According to SCAN+rVV10, In2ZnSiO4 (C2/m) (+4.5% biaxial strain in the (001) plane, other dimensions held) has a calculated electronic band gap of 0.00 eV.

At the GW (G0W0@HSE06) level, ordered Cd0.2Zn0.8S0.2Se0.8 (I-4m2) shows a calculated electronic band gap of 2.62 eV.

At the hybrid DFT (HSE06) level, KNaMnCl6 (C2) (spins 120° spiral) shows a calculated electronic band gap of 2.56 eV.

According to HSEsol, WSnO4 (Pnna) (+1.5% shear strain between [001] and [100]) has a calculated electronic band gap of 2.14 eV. When unstrained WSnO4 (α, Pnna) is measured, the band gap is 1.7 eV (approximate).